transition-state theory on r2SCAN+rVV10 predicts that tetrakis(dimethylamido)hafnium adsorbed on a full inhibitor layer of benzotriazole (bound by benzotriazole + OH* → C6H4N3* + H2O; 2.1 per nm²), less one molecule per cell, on amorphous SiO2 with 4.1×10¹⁴ OH/cm² (1.45 nm² cell, gas at 10 Pa) (remark: not checked against measurements; one patch of a glass that a learned potential made; the reference layer relaxed to a lower form; the slab has a lower form; with estimated vibrations) has a common logarithm of the fraction of sites occupied by the intact molecule at equilibrium at 250 °C, disregarding reactions of -8.1.